Simulation summary

According to harmonic transition-state theory on r2SCAN+rVV10//rev-vdW-DF2, the reaction C2H2* → 2 CH* on Al-terminated θ-CuAl2(001) precovered with 5.5 N per nm² (1.46 nm² surface supercell) (remark: the same calculation in rev-vdW-DF2 missed its lab check on clean surfaces' barriers; the surface itself rearranges; the barrier may be too high, as the path starts above the reactants' lowest state; the layer rearranges into a higher form than its reference, and a lower one may exist) has a log10 of the backward rate constant in s⁻¹ (300 °C, per site at unit coverages) of -5.0. According to harmonic transition-state theory on r2SCAN+rVV10//rev-vdW-DF2, the reaction Ru(chd)(CO)3* → Ru(cyclo[CH2CHCHCHCHCH])(CO)3* + H* on Ru(10-15) precovered with 5.9 CO per nm² (1.69 nm² cell, chd: 1,3-cyclohexadiene) (remark: the same calculation in rev-vdW-DF2 missed its lab check on clean surfaces' barriers; an adsorbate's ring lies on the surface, and has nearly left its metal; an adsorbed state may be short-lived; the barrier may be far too high, as the path may not begin at the reactant's lowest pose) has a log10 of the backward rate constant in s⁻¹ (300 °C, per site at unit coverages) of -10.8. According to harmonic transition-state theory on r2SCAN+rVV10//rev-vdW-DF2, the reaction SiH3CH3* → SiH2CH3* + H* on Si-terminated Mo3Si(110) precovered with 17.7 Mo per nm² (1.35 nm² cell) (remark: the same calculation in rev-vdW-DF2 missed its lab check on clean surfaces' barriers; an adsorbed state may be short-lived; no saddle, as the path falls straight to the products; may be too fast, as any rise to the separated fragments isn't counted; a reactant or product has no intact minimum; further bonds break past the saddle) has a log10 of the backward rate constant in s⁻¹ (300 °C, per site at unit coverages) of -2.9. According to harmonic transition-state theory on RPBE//rev-vdW-DF2, the reaction Hf(CH3O)(MeCp)2(CH3)* → Hf(CH3O)(MeCp)2(CH2)* + H* on Hf/N-terminated HfN(100) has a log10 of the backward rate constant in s⁻¹ (300 °C, per site at unit coverages) of 2.7 and a log10 of the reaction probability per collision from the gas (300 °C) of -18.5. According to harmonic transition-state theory on r2SCAN+rVV10//rev-vdW-DF2, the reaction WOF* → WF* + O* on Si-terminated tetragonal WSi2(112) precovered with 9.6 F per nm² (1.24 nm² cell) (remark: the same calculation in rev-vdW-DF2 missed its lab check on clean surfaces' barriers; the surface itself rearranges; the barrier may be too high, as the path starts above the reactants' lowest state; may include a further rebuilding of the surface) has a log10 of the backward rate constant in s⁻¹ (300 °C, per site at unit coverages) of -2.5. According to harmonic transition-state theory on r2SCAN+rVV10//rev-vdW-DF2, the reaction Zr(N(CH3)2)3(Cp)* + H* → Zr(N(CH3)2)3* + CpH* on Al-terminated D023-ZrAl3(110) (remark: the same calculation in rev-vdW-DF2 missed its lab check on barriers; a lower path, on which other bonds change too, may exist) has a log10 of the backward rate constant in s⁻¹ (300 °C, per site at unit coverages) of -2.9. According to harmonic transition-state theory on r2SCAN+rVV10//rev-vdW-DF2, the reaction H2* → 2 H* on Al-terminated RuAl(100) precovered with 5.6 I per nm² (1.07 nm² cell) (remark: the same calculation in rev-vdW-DF2 missed its lab check on clean surfaces' barriers) has a log10 of the backward rate constant in s⁻¹ (300 °C, per site at unit coverages) of 0.4 and a log10 of the reaction probability per collision from the gas (300 °C, if the layer doesn't block it) of -9.2. According to harmonic transition-state theory on RPBE//rev-vdW-DF2, NH<sub>3</sub>(ad) → NH<sub>2</sub>(ad) + H(ad) on Al/Ni-terminated NiAl(110) precovered with NH at 6.4 × 10¹⁴ cm⁻² (0.94 nm² surface supercell) has a log10 of the backward rate constant in s⁻¹ (300 °C, per site at unit coverages) of 4.9 and a log10 of the reaction probability per collision from the gas (300 °C, if the layer doesn't block it) of -9.8. At the harmonic transition-state theory on RPBE//rev-vdW-DF2 level, reaction of adsorbed Co(tmeda)Cl<sub>2</sub> with adsorbed Al to give adsorbed Co(tmeda)Cl and adsorbed AlCl on Co(0001) (tmeda: tetramethylethylenediamine) (remark: a pose with a barely broken bond is lower; only an estimate, as no saddle converged) shows a log10 of the backward rate constant in s⁻¹ (300 °C, per site at unit coverages) of 3.9. According to harmonic transition-state theory on r2SCAN+rVV10//rev-vdW-DF2, the surface step NiCl<sub>2</sub>* → NiCl* + Cl* on the Ni termination of δ-Ni<sub>2</sub>Si(100) (cell axes b < a < c) covered beforehand with 3.8 N(CH<sub>3</sub>)<sub>2</sub> per nm² (1.05 nm² surface supercell) (remark: the same calculation in rev-vdW-DF2 missed its lab check on clean surfaces' barriers; the layer rearranges into a higher form than its reference, and a lower one may exist; may include the slab's own magnetism; the surface itself rearranges) has a log10 of the backward rate constant in s⁻¹ (300 °C, per site at unit coverages) of 5.6. According to harmonic transition-state theory on optB88-vdW//rev-vdW-DF2, the reaction CCO* → C2* + O* on Mo(321) precovered with 18.9 O per nm² (1.11 nm² cell) (remark: the same calculation in rev-vdW-DF2 missed its lab check on clean surfaces' barriers; the surface itself rearranges; the layer rearranges into a higher form than its reference, and a lower one may exist; an adsorbed state may be short-lived; the layer has a lower arrangement that the search missed; the barrier may be too high, as the path starts above the reactants' lowest state; counts from the reactant's rearranged layer; the top may be too high, as its layer is in a higher form than the reactant's; may include a further rebuilding of the surface) has a log10 of the backward rate constant in s⁻¹ (300 °C, per site at unit coverages) of -10.3. At the harmonic transition-state theory on rev-vdW-DF2 level, the reaction SiH2I2* → SiHI2* + H* on Si-terminated IrSi(011) (axes b < a < c) precovered with 4.4 PF3 per nm² (1.57 nm² surface supercell) (remark: this method missed its lab check on clean surfaces' barriers; an adsorbed state may be short-lived; the barrier may be too low, as DFT didn't follow the whole path) shows a log10 of the backward rate constant in s⁻¹ (300 °C, per site at unit coverages) of 1.3. At the harmonic transition-state theory on r2SCAN+rVV10//rev-vdW-DF2 level, transfer of the cyclic CCHCHCHCH ligand from adsorbed Pt(cyclo[CCHCHCHCH])(CH<sub>3</sub>)<sub>3</sub> to the Pt(111) surface, giving Pt(CH<sub>3</sub>)<sub>3</sub>* and cyclo[CCHCHCHCH]* (remark: the same calculation in rev-vdW-DF2 missed its lab check on barriers; the saddle has no imaginary mode on a rigid slab) shows a log10 of the backward rate constant in s⁻¹ (300 °C, per site at unit coverages) of 8.2. According to harmonic transition-state theory on r2SCAN+rVV10//rev-vdW-DF2, the reaction Rh(cyclo[CCHCHCHCH])* → Rh* + cyclo[CCHCHCHCH]* on Rh(100) (remark: the same calculation in rev-vdW-DF2 missed its lab check on barriers; the saddle has no imaginary mode on a rigid slab) has a log10 of the backward rate constant in s⁻¹ (300 °C, per site at unit coverages) of 12.0. At the harmonic transition-state theory on r2SCAN+rVV10//rev-vdW-DF2 level, the surface reaction SiH<sub>2</sub>I<sub>2</sub>* → SiHI<sub>2</sub>* + H* on the (110) face of CsCl-type RuSi with mixed Ru–Si termination and 3.1 preadsorbed PF<sub>3</sub> per nm² (0.97 nm² surface supercell) (remark: the same calculation in rev-vdW-DF2 missed its lab check on clean surfaces' barriers) shows a log10 of the backward rate constant in s⁻¹ (300 °C, per site at unit coverages) of 4.2 and a log10 of the reaction probability per collision from the gas (300 °C, if the layer doesn't block it) of 0.0. At the harmonic transition-state theory on RPBE//rev-vdW-DF2 level, the reaction MoCl4* → MoCl3* + Cl* on Si-terminated Mo5Si3(110) (remark: the path may not begin at the reactant's pose; it probably has a faster way to split) shows a log10 of the backward rate constant in s⁻¹ (300 °C, per site at unit coverages) of 0.8 and a log10 of the reaction probability per collision from the gas (300 °C) of 0.0. At the harmonic transition-state theory on optB88-vdW//rev-vdW-DF2 level, the reaction AlI3* → AlI2* + I* on Al/Rh-terminated RhAl(110) (remark: the same calculation in rev-vdW-DF2 missed its lab check on barriers; a pose with a barely broken bond is lower; it probably has a faster way to split; no saddle, as the path falls straight to the products) shows a log10 of the backward rate constant in s⁻¹ (300 °C, per site at unit coverages) of 10.2. According to harmonic transition-state theory on RPBE//rev-vdW-DF2, bond scission in Ni(CH<sub>2</sub>CHCH<sub>2</sub>)<sub>2</sub>* to give Ni(CH<sub>2</sub>CHCH<sub>2</sub>)* and CH<sub>2</sub>CHCH<sub>2</sub>* on Si-terminated NiSi<sub>2</sub>(111) with a pre-existing Ni adlayer of 15.6 atoms per nm² (1.15 nm² surface supercell) (remark: an earlier saddle may be higher) has a log10 of the backward rate constant in s⁻¹ (300 °C, per site at unit coverages) of 9.4 and a log10 of the reaction probability per collision from the gas (300 °C) of 0.0. At the harmonic transition-state theory on rev-vdW-DF2 level, the elementary step Si<sub>3</sub>H<sub>8</sub>* → SiH<sub>3</sub>SiHSiH<sub>3</sub>* + H* on the Co/Si-terminated CoSi(100) surface precovered by 1.3 iPr-amd nm⁻² (1.56 nm² cell, iPr-amd: N,N'-diisopropylacetamidinate) (remark: this method missed its lab check on clean surfaces' barriers) shows a log10 of the backward rate constant in s⁻¹ (300 °C, per site at unit coverages) of 12.5 and a log10 of the reaction probability per collision from the gas (300 °C, if the layer doesn't block it) of 0.0. At the harmonic transition-state theory on optB88-vdW//rev-vdW-DF2 level, the reaction Ni(tmeda)(CH3)Cl* → Ni(tmeda)Cl* + CH3* on Al-terminated Ni2Al3(10-11) (tmeda: tetramethylethylenediamine) (remark: the same calculation in rev-vdW-DF2 missed its lab check on barriers) shows a log10 of the backward rate constant in s⁻¹ (300 °C, per site at unit coverages) of 2.4. At the harmonic transition-state theory on optB88-vdW//rev-vdW-DF2 level, the reaction Ti(cyclo[CCHCHCHCH])(N(CH3)2)3* → Ti(N(CH3)2)3* + cyclo[CCHCHCHCH]* on Si/Ti-terminated C54-TiSi2(131) (axes a < b < c) (remark: the same calculation in rev-vdW-DF2 missed its lab check on barriers; the barrier may be too low, as DFT didn't follow the whole path) shows a log10 of the backward rate constant in s⁻¹ (300 °C, per site at unit coverages) of -8.2. At the harmonic transition-state theory on rev-vdW-DF2 level, the breakup of surface-bound SiBr<sub>3</sub>N(CH<sub>3</sub>)<sub>2</sub> into an adsorbed SiBr<sub>2</sub>N(CH<sub>3</sub>)<sub>2</sub> fragment and one bromine adatom on the scandium/silicon-terminated (010) face of ScSi (c the shortest axis, b the longest) (remark: this method missed its lab check on barriers; it probably has a faster way to split; no saddle, as the path falls straight to the products; a reactant or product has no intact minimum; further bonds break past the saddle) shows a log10 of the backward rate constant in s⁻¹ (300 °C, per site at unit coverages) of -9.2. According to harmonic transition-state theory on rev-vdW-DF2, SiH<sub>4</sub>(ad) → SiH<sub>3</sub>(ad) + H(ad) on Ni/Si-terminated NiSi(111) precovered with CH<sub>2</sub>CHCH<sub>2</sub> at 1.7 × 10¹⁴ cm⁻² (1.16 nm² surface supercell) (remark: this method missed its lab check on clean surfaces' barriers) has a log10 of the backward rate constant in s⁻¹ (300 °C, per site at unit coverages) of 1.0 and a log10 of the reaction probability per collision from the gas (300 °C, if the layer doesn't block it) of -1.4. At the harmonic transition-state theory on RPBE//rev-vdW-DF2 level, the reaction Ti(C6H6)2* → Ti(cyclo[CCHCHCHCHCH])(C6H6)* + H* on N/Ti-terminated TiN(100) (remark: the barrier may be too low, as DFT didn't follow the whole path) shows a log10 of the backward rate constant in s⁻¹ (300 °C, per site at unit coverages) of 9.9 and a log10 of the reaction probability per collision from the gas (300 °C) of -16.3. At the harmonic transition-state theory on optB88-vdW//rev-vdW-DF2 level, SiH<sub>2</sub>F<sub>2</sub>(a) → SiH<sub>2</sub>F(a) + F(a) on CoSi<sub>2</sub>(110)-Co/Si (remark: the same calculation in rev-vdW-DF2 missed its lab check on barriers; a lower path, on which other bonds change too, may exist; it probably has a faster way to split; a reactant or product has no intact minimum) shows a log10 of the backward rate constant in s⁻¹ (300 °C, per site at unit coverages) of 0.6. At the harmonic transition-state theory on RPBE//rev-vdW-DF2 level, the HfSi(210) surface reaction SiBr<sub>3</sub>Cl* → SiBr<sub>2</sub>Cl* + Br* (Si-terminated slab, cell edges b < c < a) shows a log10 of the backward rate constant in s⁻¹ (300 °C, per site at unit coverages) of -8.2 and a log10 of the reaction probability per collision from the gas (300 °C) of -7.7. At the harmonic transition-state theory on RPBE//rev-vdW-DF2 level, the elementary step Si<sub>3</sub>H<sub>8</sub>* → SiH<sub>3</sub>SiH<sub>2</sub>SiH<sub>2</sub>* + H* on the Si-terminated (011) surface of MnP-type RhSi (axes b < a < c) (remark: it probably has a faster way to split) shows a log10 of the backward rate constant in s⁻¹ (300 °C, per site at unit coverages) of 4.0 and a log10 of the reaction probability per collision from the gas (300 °C) of -7.7. According to harmonic transition-state theory on RPBE//rev-vdW-DF2, the decomposition of surface-bound WO(C<sub>2</sub>H<sub>5</sub>)Cl<sub>3</sub> to surface-bound WO(C<sub>2</sub>H<sub>4</sub>)Cl<sub>3</sub> and hydrogen adatom on W(110) has a log10 of the backward rate constant in s⁻¹ (300 °C, per site at unit coverages) of -2.1. At the harmonic transition-state theory on rev-vdW-DF2 level, the reaction Al(CH3)* → Al* + CH3* on Al-terminated Al3Ti(110) precovered with 5.7 Al(CH3) per nm² (1.4 nm² surface supercell) (remark: this method missed its lab check on clean surfaces' barriers; the layer rearranges into a lower form than its reference; the layer has a lower arrangement that the search missed; the barrier may be too high, as the path starts above the reactants' lowest state; the saddle has no imaginary mode on a rigid slab; the search may have missed a lower arrangement of the layer) shows a log10 of the backward rate constant in s⁻¹ (300 °C, per site at unit coverages) of 6.8. According to harmonic transition-state theory on r2SCAN+rVV10//rev-vdW-DF2, the reaction SiH<sub>4</sub>* + I* → SiH<sub>3</sub>* + HI* on Si-terminated TaSi<sub>2</sub>(10-12) precovered with 6.5 I per nm² (1.53 nm² surface supercell) (remark: the same calculation in rev-vdW-DF2 missed its lab check on clean surfaces' barriers; the surface itself rearranges; an adsorbed state may be short-lived; the layer rearranges into a higher form than its reference, and a lower one may exist; the barrier may be far too high, as the path may not begin at the reactant's lowest pose; the search may have missed a lower arrangement of the layer) has a log10 of the backward rate constant in s⁻¹ (300 °C, per site at unit coverages) of 5.5. According to harmonic transition-state theory on optB88-vdW//rev-vdW-DF2, the reaction IrCp(CO)2* → Ir(CO)2* + (Cp)* on Ir(100) (remark: the same calculation in rev-vdW-DF2 missed its lab check on barriers; it probably has a faster way to split) has a log10 of the backward rate constant in s⁻¹ (300 °C, per site at unit coverages) of 0.3 and a log10 of the reaction probability per collision from the gas (300 °C) of 0.0. According to harmonic transition-state theory on RPBE//rev-vdW-DF2, conversion of the ring species cyclo[CH(SiCl<sub>2</sub>)CHCHCHCH]* to cyclo[CH(SiCl)CHCHCHCH]* with release of Cl* onto Si/Ti-terminated Ti<sub>5</sub>Si<sub>3</sub>(0001) (remark: the program warned about an electronic state; the path may rise further; only an estimate, as no saddle converged) has a log10 of the backward rate constant in s⁻¹ (300 °C, per site at unit coverages) of 5.2.